DFT results

## reaction Ni(Cp)* + H* → Ni* + CpH* on Ni(111)
rev-vdW-DF2 results
remark: the saddle is only one stage's, and another may be higher; DFT didn't follow the whole path
Ni-C bond length in the transition state (breaking bond): 1.95 Å
transition-state C–H distance for the bond being formed: 1.43 Å
TS imaginary mode frequency with a frozen slab (absolute value): 874 cm-1
Bader charge on the adsorbate in the transition state (net): -0.30 e
ZPE difference between transition state and initial state: -0.13 eV